Relaxed structures from a DFT study of Be on In's site at the P core of the perfect 60° dislocation in InP (F-43m)

They can include metastable forms and reference structures, such as a clean host or a free molecule. Learned potentials proposed many of the starting structures, and made any amorphous part.

The defect in the dipole's cell (BeIn287P288, charge +1), relaxed in r2SCAN:
576
Lattice="19.6787 -20.5315 -0.9592 23.5939 20.5315 0.4259 0 0 16.707" pbc="T T T"
P 25.752 -0.471 -0.331
In 19.06 -2.981 -0.052
P 23.927 -3.846 -0.047
In 26.34 -2.988 -0.044
P 21.713 -7.257 0.133
P 29.091 -7.181 0.148
In 24.117 -6.406 0.102
P 16.727 -3.899 0.059
P 31.576 -3.564 0.1
P 21.517 -17.533 0.206
In 23.969 -16.648 0.204
P 24.136 -14.084 0.226
In 26.578 -13.245 0.243
P 26.642 -10.662 0.202
In 21.778 -9.818 0.205
In 29.076 -9.792 0.231
In 16.913 -6.443 0.218
In 31.52 -6.219 0.2
In 16.81 -16.692 0.265
P 16.955 -14.14 0.333
In 19.345 -13.245 0.261
P 19.381 -10.689 0.263
In 14.638 -9.899 0.395
P 14.577 -7.38 0.417
Be 12.138 -3.772 0.43
In 34.208 -2.892 0.41
P 12.249 -10.73 0.533
In 9.861 -6.517 0.619
P 42.149 -0.469 0.58
In 37.477 0.431 0.613
P 7.457 -7.291 0.746
P 10.071 -3.994 0.705
P 35.004 -0.416 0.692
P 38.004 2.951 0.766
In 5.393 -2.934 0.903
In 33.447 4.058 0.938
In 35.858 7.288 0.886
P 33.44 6.562 0.998
P 6.159 -0.447 1.083
In 8.706 0.422 1.137
In 1.324 0.465 1.107
P 31.088 3.177 1.067
In 31.044 10.713 1.097
P 9.24 2.941 1.19
In 28.669 7.365 1.173
P 28.643 9.893 1.2
In 11.801 3.691 1.35
P 11.776 6.305 1.283
P 26.319 6.429 1.304
In 14.202 7.233 1.339
P 14.213 9.842 1.268
P 21.49 9.811 1.344
In 16.653 10.681 1.332
In 23.89 10.691 1.305
P 23.964 13.249 1.34
P 16.733 13.262 1.33
In 26.359 14.152 1.288
In 26.447 3.883 1.36
P 19.113 6.386 1.392
In 21.519 7.249 1.375
In 19.182 14.094 1.367
P 19.414 16.655 1.432
P 26.577 16.705 1.378
In 21.874 17.542 1.433
P 14.812 -0.55 1.493
P 16.845 2.956 1.47
P 24.105 2.962 1.477
In 19.26 3.82 1.488
In 17.195 0.399 1.623
P 22.155 -0.462 1.741
P 29.312 -0.42 1.724
In 24.521 0.43 1.724
In 22.658 -2.988 2.017
In 31.418 0.854 2.024
P 20.276 -3.85 2.06
P 27.675 -3.801 2.081
In 15.409 -3.048 2.058
In 30.118 -2.893 2.126
P 25.373 -7.241 2.203
In 20.491 -6.402 2.215
In 27.795 -6.377 2.221
P 17.941 -17.578 2.344
In 20.355 -16.66 2.3
P 20.524 -14.102 2.345
In 22.939 -13.23 2.317
P 22.992 -10.665 2.296
P 30.278 -10.707 2.334
In 25.412 -9.814 2.285
P 18.116 -7.281 2.308
P 32.734 -7.154 2.313
P 13.119 -4.002 2.29
In 15.81 -13.257 2.434
In 18.192 -9.829 2.357
P 15.819 -10.723 2.476
In 13.374 -6.51 2.495
In 35.209 -6.386 2.457
P 35.399 -3.808 2.506
In 11.045 -9.902 2.623
In 37.92 -2.995 2.566
P 11.009 -7.392 2.687
P 38.573 -0.489 2.695
In 41.027 0.425 2.675
In 8.881 -3.198 2.827
In 34.046 0.677 2.82
In 6.306 -6.436 2.853
P 6.46 -3.9 2.948
In 36.949 3.913 2.867
P 34.556 3.158 3.004
P 37.014 6.438 2.96
In 32.258 7.373 3.099
P 2.509 -0.43 3.163
In 4.996 0.453 3.178
P 5.493 2.993 3.237
In 29.914 4.046 3.168
P 29.868 6.554 3.247
P 32.219 9.885 3.17
P 9.588 -0.74 3.251
In 7.994 3.803 3.286
P 8.107 6.387 3.291
In 27.456 10.728 3.3
In 13.008 10.756 3.343
P 13.143 2.862 3.438
P 15.457 6.384 3.442
In 10.563 7.212 3.363
In 25.116 7.281 3.396
P 17.868 9.817 3.425
P 25.078 9.831 3.385
In 20.291 10.669 3.433
P 27.502 13.268 3.359
In 22.794 14.113 3.436
P 27.642 3.011 3.454
In 15.561 3.802 3.532
P 22.736 6.394 3.465
In 17.882 7.243 3.472
P 20.376 13.234 3.451
P 23.036 16.67 3.509
In 25.46 17.59 3.478
In 13.594 0.289 3.55
P 20.508 2.966 3.594
In 22.891 3.839 3.553
P 18.496 -0.454 3.759
P 25.75 -0.47 3.847
In 20.883 0.42 3.78
In 28.069 0.5 3.774
P 23.925 -3.843 4.131
In 19.002 -2.975 4.103
In 26.338 -2.987 4.134
P 16.65 -3.872 4.188
P 21.712 -7.253 4.311
P 29.09 -7.184 4.327
In 24.116 -6.403 4.279
P 31.575 -3.566 4.277
P 21.525 -17.536 4.378
In 16.809 -16.692 4.441
In 23.98 -16.664 4.37
P 24.141 -14.095 4.4
In 26.584 -13.258 4.416
In 19.344 -13.242 4.437
P 19.382 -10.686 4.441
P 26.644 -10.671 4.379
In 21.777 -9.813 4.381
In 29.076 -9.795 4.411
In 16.899 -6.412 4.381
In 31.519 -6.22 4.378
P 11.463 -0.697 4.429
P 16.956 -14.141 4.511
In 12.091 -3.167 4.5
In 14.623 -9.864 4.563
P 14.554 -7.333 4.574
In 34.206 -2.893 4.586
P 12.239 -10.709 4.697
P 42.174 -0.47 4.747
In 9.83 -6.625 4.805
In 37.471 0.431 4.786
P 7.415 -7.335 4.929
P 9.813 -4.133 4.945
P 34.999 -0.416 4.868
P 38.003 2.95 4.941
In 5.418 -2.944 5.063
In 33.448 4.064 5.114
In 35.856 7.304 5.058
P 31.09 3.18 5.243
P 33.44 6.57 5.172
P 6.095 -0.454 5.291
In 8.623 0.384 5.327
In 1.362 0.458 5.257
In 28.659 7.348 5.349
In 31.017 10.68 5.275
P 9.23 2.901 5.375
P 14.213 9.836 5.445
P 28.62 9.873 5.378
In 11.801 3.633 5.497
In 26.441 3.875 5.537
P 11.777 6.271 5.456
P 26.309 6.42 5.481
In 14.194 7.224 5.515
P 21.494 9.815 5.52
In 16.652 10.678 5.508
In 23.894 10.693 5.48
P 23.968 13.25 5.514
P 16.734 13.26 5.507
In 19.184 14.094 5.542
In 26.363 14.152 5.461
P 26.594 16.701 5.544
P 16.858 2.966 5.647
P 19.119 6.396 5.57
In 21.525 7.254 5.551
P 19.419 16.655 5.607
In 21.881 17.543 5.604
P 14.932 -0.539 5.726
P 24.099 2.958 5.654
In 19.266 3.833 5.665
In 17.275 0.417 5.836
P 22.132 -0.461 5.909
P 29.315 -0.419 5.899
In 24.504 0.424 5.896
P 20.247 -3.845 6.215
In 22.636 -2.988 6.184
In 31.42 0.857 6.203
P 27.673 -3.8 6.258
In 15.497 -3.015 6.295
In 30.117 -2.893 6.303
P 25.373 -7.239 6.378
In 20.48 -6.396 6.387
In 27.795 -6.376 6.397
P 17.941 -17.579 6.517
In 20.355 -16.66 6.468
P 20.524 -14.103 6.517
In 22.937 -13.228 6.483
P 22.991 -10.663 6.469
P 30.279 -10.721 6.51
In 18.186 -9.819 6.528
In 25.41 -9.812 6.455
P 18.101 -7.269 6.472
P 32.733 -7.159 6.489
In 15.808 -13.249 6.605
P 15.811 -10.711 6.637
In 35.208 -6.388 6.632
P 13.216 -3.981 6.629
In 13.365 -6.501 6.673
P 35.398 -3.81 6.68
In 37.919 -2.997 6.737
In 11.05 -9.915 6.808
In 41.022 0.424 6.831
P 11.014 -7.406 6.881
P 38.57 -0.49 6.863
In 6.294 -6.446 7.037
In 34.049 0.679 6.998
In 36.95 3.917 7.04
In 8.795 -3.172 7.069
P 37.012 6.443 7.129
P 6.395 -3.909 7.157
P 34.557 3.16 7.179
In 29.913 4.043 7.344
In 32.258 7.369 7.277
P 32.22 9.881 7.347
P 2.482 -0.432 7.352
In 4.957 0.453 7.375
P 5.485 2.988 7.419
P 29.867 6.552 7.424
P 9.55 -0.732 7.492
In 7.99 3.787 7.458
P 8.108 6.374 7.468
In 10.568 7.191 7.532
In 27.448 10.722 7.479
In 13.006 10.75 7.519
P 27.49 13.261 7.54
P 13.14 2.851 7.609
P 27.641 3.008 7.631
P 15.453 6.377 7.618
P 22.734 6.393 7.643
In 17.878 7.239 7.649
In 25.113 7.278 7.574
P 17.867 9.814 7.602
P 25.071 9.827 7.563
In 20.289 10.667 7.609
P 20.375 13.232 7.627
In 22.794 14.11 7.61
In 25.465 17.584 7.644
In 13.568 0.277 7.693
In 15.558 3.794 7.704
In 22.891 3.839 7.732
P 23.038 16.667 7.681
P 20.508 2.967 7.773
In 28.067 0.496 7.947
P 18.523 -0.456 7.973
P 25.746 -0.471 8.017
In 20.902 0.425 7.975
P 23.911 -3.844 8.3
In 19.041 -2.977 8.3
In 26.327 -2.989 8.306
P 16.695 -3.875 8.412
P 21.515 -17.537 8.549
In 23.965 -16.646 8.536
P 26.642 -10.662 8.55
P 21.705 -7.252 8.481
P 29.091 -7.185 8.501
In 24.11 -6.404 8.452
P 31.577 -3.565 8.452
In 16.81 -16.69 8.614
P 24.135 -14.082 8.571
In 19.344 -13.242 8.611
In 26.577 -13.245 8.579
P 19.376 -10.684 8.612
In 21.774 -9.814 8.554
In 29.078 -9.796 8.582
In 16.907 -6.419 8.566
In 31.52 -6.22 8.553
P 11.441 -0.667 8.631
P 16.953 -14.136 8.683
In 14.629 -9.877 8.738
P 14.562 -7.349 8.737
In 12.078 -3.127 8.767
In 34.209 -2.892 8.762
P 12.246 -10.725 8.877
P 42.132 -0.473 8.916
In 9.826 -6.629 8.992
P 35.007 -0.416 9.043
In 37.481 0.432 8.961
P 7.413 -7.34 9.108
P 9.81 -4.134 9.136
P 38.003 2.953 9.115
In 35.858 7.291 9.235
In 5.367 -2.939 9.264
In 33.447 4.058 9.29
P 33.441 6.563 9.348
In 1.298 0.466 9.416
P 31.09 3.175 9.419
P 6.067 -0.453 9.49
In 28.659 7.346 9.526
In 31.018 10.674 9.452
In 8.609 0.387 9.566
P 9.217 2.9 9.569
P 11.775 6.253 9.636
P 14.21 9.829 9.622
P 28.62 9.87 9.555
In 26.352 14.144 9.641
In 11.791 3.609 9.668
In 26.443 3.874 9.714
P 19.111 6.385 9.747
P 26.309 6.418 9.658
In 14.189 7.216 9.689
In 21.517 7.247 9.728
P 21.487 9.808 9.697
In 16.649 10.674 9.684
In 23.885 10.687 9.658
P 23.957 13.244 9.693
P 16.731 13.256 9.683
In 19.179 14.09 9.717
P 26.558 16.694 9.733
P 16.843 2.951 9.826
P 24.101 2.956 9.831
In 19.256 3.82 9.844
P 19.412 16.652 9.781
In 21.874 17.537 9.774
P 14.874 -0.556 9.939
In 17.238 0.397 10.021
P 22.154 -0.465 10.091
P 29.313 -0.421 10.074
In 24.519 0.424 10.075
P 20.258 -3.849 10.417
P 27.671 -3.801 10.429
In 22.646 -2.992 10.37
In 31.421 0.85 10.373
In 15.506 -3.018 10.503
In 30.115 -2.894 10.476
In 20.355 -16.664 10.646
P 22.989 -10.664 10.643
In 25.409 -9.813 10.631
P 25.37 -7.24 10.551
In 20.485 -6.401 10.567
In 27.793 -6.377 10.57
P 17.94 -17.58 10.693
P 20.524 -14.105 10.692
In 22.937 -13.23 10.663
P 30.278 -10.717 10.684
In 18.188 -9.826 10.707
P 18.107 -7.276 10.654
P 32.733 -7.158 10.665
In 15.808 -13.25 10.783
P 15.811 -10.711 10.821
In 13.377 -6.549 10.841
In 35.208 -6.388 10.809
P 13.239 -4.03 10.84
P 35.399 -3.811 10.858
In 37.92 -2.997 10.915
In 11.051 -9.935 10.984
P 38.572 -0.49 11.044
In 41.025 0.423 11.022
P 11.017 -7.427 11.055
In 6.292 -6.454 11.215
In 34.05 0.677 11.172
In 36.95 3.913 11.219
P 6.386 -3.914 11.335
In 8.791 -3.2 11.263
P 37.014 6.439 11.31
P 34.556 3.159 11.357
P 2.395 -0.428 11.51
In 4.825 0.49 11.489
In 29.914 4.038 11.521
In 32.258 7.36 11.454
P 32.218 9.871 11.522
P 5.461 3.003 11.585
In 7.963 3.832 11.621
P 8.095 6.406 11.637
P 29.866 6.546 11.6
In 10.562 7.197 11.7
In 25.111 7.275 11.75
P 25.068 9.825 11.74
In 27.446 10.719 11.656
In 13.006 10.751 11.694
P 27.486 13.258 11.718
P 9.51 -0.75 11.792
P 13.118 2.849 11.814
P 27.641 3.006 11.807
P 15.446 6.371 11.796
P 22.732 6.391 11.819
In 17.874 7.234 11.826
P 17.862 9.808 11.779
In 20.284 10.662 11.787
P 20.366 13.227 11.804
In 22.783 14.106 11.789
In 25.432 17.579 11.828
P 20.507 2.961 11.949
In 15.556 3.79 11.888
In 22.889 3.837 11.907
P 23.013 16.662 11.862
In 13.668 0.325 11.99
P 18.537 -0.463 12.136
In 20.912 0.42 12.146
In 28.071 0.496 12.127
P 25.752 -0.472 12.199
P 23.927 -3.847 12.479
In 19.026 -2.983 12.494
In 26.339 -2.99 12.483
In 24.115 -6.407 12.63
P 16.674 -3.884 12.626
P 31.575 -3.565 12.628
P 21.514 -17.534 12.733
In 23.965 -16.653 12.724
P 26.64 -10.66 12.729
In 21.777 -9.818 12.732
P 21.71 -7.257 12.66
P 29.09 -7.182 12.676
In 16.908 -6.428 12.745
In 31.519 -6.219 12.729
In 16.811 -16.694 12.792
P 24.135 -14.087 12.752
In 19.346 -13.247 12.788
In 26.575 -13.243 12.765
P 19.381 -10.69 12.789
In 29.075 -9.793 12.757
P 11.498 -0.879 12.778
P 16.955 -14.142 12.858
In 14.627 -9.875 12.924
P 14.561 -7.346 12.932
In 34.208 -2.892 12.938
In 12.103 -3.397 13.031
P 12.245 -10.724 13.061
P 42.145 -0.472 13.109
In 37.477 0.43 13.14
In 9.827 -6.694 13.178
P 35.003 -0.416 13.221
P 7.404 -7.363 13.283
P 9.768 -4.201 13.313
P 38.004 2.95 13.294
In 5.362 -2.956 13.443
In 35.859 7.292 13.416
In 33.448 4.06 13.469
P 33.441 6.565 13.529
P 5.872 -0.423 13.601
In 1.32 0.467 13.631
P 31.09 3.178 13.599
In 31.011 10.655 13.627
In 8.274 0.474 13.651
P 9.16 2.914 13.717
In 28.656 7.338 13.702
P 28.612 9.861 13.731
P 11.761 6.264 13.81
P 26.306 6.414 13.834
P 14.207 9.828 13.798
In 23.886 10.687 13.835
In 26.346 14.145 13.817
In 11.751 3.628 13.858
In 26.441 3.871 13.89
P 19.112 6.387 13.923
In 14.184 7.215 13.867
In 21.519 7.247 13.905
P 21.487 9.808 13.874
In 16.647 10.672 13.862
P 23.954 13.244 13.87
P 16.729 13.255 13.861
In 19.178 14.09 13.897
P 26.548 16.696 13.91
P 16.848 2.947 14.005
P 24.099 2.954 14.007
In 19.259 3.823 14.019
P 19.41 16.652 13.962
In 21.869 17.54 13.962
P 14.947 -0.558 14.127
In 17.294 0.4 14.193
P 22.15 -0.466 14.272
P 29.315 -0.42 14.254
In 24.517 0.423 14.254
In 22.661 -2.991 14.543
P 20.279 -3.856 14.585
P 27.675 -3.8 14.609
In 31.421 0.855 14.556
P 25.373 -7.24 14.731
In 20.489 -6.408 14.745
In 27.795 -6.377 14.749
In 15.438 -3.059 14.714
In 30.119 -2.893 14.655
In 20.354 -16.661 14.83
In 22.938 -13.23 14.843
P 22.991 -10.665 14.823
In 25.41 -9.813 14.812
P 18.112 -7.285 14.831
P 32.732 -7.155 14.842
P 17.939 -17.578 14.874
P 20.524 -14.103 14.873
P 30.276 -10.709 14.861
In 18.193 -9.833 14.883
In 15.811 -13.259 14.959
P 15.818 -10.723 14.995
In 35.207 -6.387 14.986
P 35.397 -3.809 15.035
In 13.404 -6.531 15.054
In 37.918 -2.996 15.095
P 11.416 -0.946 15.067
In 11.054 -9.926 15.172
P 11.038 -7.421 15.249
P 13.167 -4.02 15.244
P 38.57 -0.489 15.224
In 41.023 0.425 15.204
In 6.283 -6.464 15.386
In 8.794 -3.202 15.427
In 34.05 0.676 15.351
In 36.951 3.911 15.396
P 6.393 -3.93 15.51
P 34.557 3.157 15.535
P 37.015 6.436 15.488
P 9.343 -0.694 15.616
In 32.258 7.367 15.634
P 2.45 -0.427 15.721
In 29.913 4.044 15.699
P 32.222 9.879 15.702
In 4.906 0.482 15.768
P 5.472 3.006 15.777
In 7.973 3.825 15.81
P 8.097 6.402 15.822
P 29.867 6.552 15.778
In 27.447 10.716 15.834
In 10.558 7.21 15.88
In 25.113 7.275 15.928
P 25.069 9.825 15.917
In 13.006 10.755 15.871
P 27.481 13.254 15.892
In 13.515 0.342 16.033
P 13.107 2.89 15.989
P 27.641 3.009 15.985
P 15.449 6.376 15.971
P 22.733 6.392 15.996
In 17.877 7.237 16.002
P 17.864 9.811 15.956
In 20.287 10.665 15.964
P 20.37 13.23 15.982
In 22.788 14.109 15.968
P 23.022 16.666 16.043
In 25.442 17.586 16.016
P 20.51 2.964 16.125
In 15.558 3.794 16.064
In 22.892 3.838 16.084
P 18.535 -0.464 16.325
In 20.91 0.424 16.33
In 28.071 0.498 16.304
